Computed values

At the B2GP-PLYP-D3(BJ)//ωB97X-D3(BJ) level, gaseous MoO2Cl2(NHMe2) (name: dichloro(dimethylamine)dioxomolybdenum) (remark: not checked against measurements; spin-contaminated) shows an ionisation energy (vertical) of 11.02 eV.
According to CCSD(T)//ωB97X-D3(BJ), gaseous RuHF3 (name: trifluorohydridoruthenium) (remark: not checked against measurements; a ground state's spin is unsure) has an ionisation energy (vertical) of 10.75 eV, an adiabatic ionization energy of 10.53 eV, a vertical electron affinity of 1.58 eV and an adiabatic electron affinity (AEA) of 3.28 eV.
According to B2GP-PLYP-D3(BJ)//ωB97X-D3(BJ), gaseous Ti(NMe2)2(OH)2 (name: bis(dimethylamido)dihydroxotitanium) (remark: not checked against measurements) has an ionisation energy (vertical) of 7.92 eV, an adiabatic electron affinity (AEA) of 0.16 eV and a VDE (anion) of 0.69 eV.
At the ωB97M-V//ωB97X-D3(BJ) level, gaseous Co(CO)3(NO) (name: tricarbonyl(nitrosyl)cobalt) (remark: may be wrong, to judge by measurements; spin-contaminated) shows an ionisation energy (vertical) of 8.25 eV.
According to r²SCAN-D4//ωB97X-D3(BJ), gaseous SiF3(SH) (name: trifluoro(sulfanyl)silane) (remark: not checked against measurements) has an ionisation energy (vertical) of 11.02 eV, an adiabatic ionization energy of 10.52 eV, an adiabatic electron affinity for forming the anion as weakly bound fragments of 0.24 eV and a vertical detachment energy (VDE) of the anion as a loosely bound fragment complex of 3.24 eV.
At the ωB97M-V//ωB97X-D3(BJ) level, gaseous Mg(NH2)(NEtMe) (name: amido(ethylmethylamido)magnesium) (remark: not checked against measurements) shows an ionisation energy (vertical) of 7.39 eV, an adiabatic ionization energy of 7.13 eV, an adiabatic electron affinity (AEA) of 0.11 eV and a VDE (anion) of 0.71 eV.
According to ωB97M-V//ωB97X-D3(BJ), gaseous GeH3(OH) (name: hydroxygermane) (remark: not checked against measurements) has an ionisation energy (vertical) of 11.04 eV and an adiabatic ionization energy of 10.61 eV.
According to r²SCAN-D4//ωB97X-D3(BJ), gaseous SbHMe (name: hydrido(methyl)antimony) (remark: not checked against measurements) has an ionisation energy (vertical) of 8.20 eV, an adiabatic ionization energy of 8.17 eV, a vertical electron affinity of 0.93 eV, an adiabatic electron affinity (AEA) of 1.00 eV and a VDE (anion) of 0.98 eV.
At the ωB97M-V//ωB97X-D3(BJ) level, gaseous NFBr2 (name: dibromofluoroamine) shows an ionisation energy (vertical) of 10.45 eV.
According to CCSD(T)//ωB97X-D3(BJ), gaseous As(NH2)3 (name: triaminoarsine) (remark: not checked against measurements) has an ionisation energy (vertical) of 8.94 eV and an adiabatic ionization energy of 8.17 eV.
At the r²SCAN-D4//ωB97X-D3(BJ) level, gaseous Se(SiH3) (name: (silyl)selenium) (remark: not checked against measurements) shows an ionisation energy (vertical) of 9.26 eV, an adiabatic ionization energy of 9.12 eV, a vertical electron affinity of 2.46 eV, an adiabatic electron affinity (AEA) of 2.65 eV and a VDE (anion) of 2.79 eV.
At the ωB97M-V//ωB97X-D3(BJ) level, gaseous TaF4(OH) (name: tetrafluoro(hydroxo)tantalum) (remark: not checked against measurements) shows an ionisation energy (vertical) of 13.72 eV, an adiabatic ionization energy of 11.53 eV, a vertical electron affinity of 0.27 eV, an adiabatic electron affinity (AEA) of 0.97 eV and a VDE (anion) of 2.18 eV.